Simulation summary

(100)-oriented ordered Sn0.2Ge0.4Si0.4 surface (C2/m, No. 12), H-capped slab of thickness 10.1 Å
functional: r2SCAN
electron affinity (EA): 3.71 eV

(11-20)-oriented Cd2HgO3 surface (R-3m, No. 166), 5.1 Å thick film
functional: vdW-DF2
electron affinity (EA): 4.91 eV

BaAg2SiS2Te2 (C2), (100) surface, 7.1 Å film
functional: HSE12s
electron affinity (EA): 3.28 eV

(010)-oriented In3SbS6 surface (P21/m, No. 11), 5.8 Å thick film
functional: rMS-RPBEl
electron affinity (EA): 4.61 eV